DFT results

| Compound | Space group | Functional | Remark | Result |
|---|---|---|---|---|
| BaHfN2 | I-42d | OFR2 | - | mean atomic volume 18.7 Å³/atom |
| Sn7STe6 | R-3m | optB88-vdW | doubtful: the gap is so narrow that the bands may be crossed or inverted | calculated band gap E_g 0.02 eV |
| YMoN3 | Pmc2_1 | PET-OMat-S+D3(BJ) (machine-learned potential) | - | modulus of rigidity (Hill average) 70.44 GPa; VRH-averaged elastic modulus E 181.7 GPa; Poisson's ratio ν_H in the Hill approximation 0.289; longitudinal wave speed c_L in a polycrystal 6.358 km s⁻¹; transverse acoustic velocity v_T in polycrystalline form 3.461 km s⁻¹; Debye temperature from elastic constants 491.2 K |
| K2Na2SnO4 | C2/m | DFT-PBEsol | - | mean atomic volume 15.9 Å³/atom |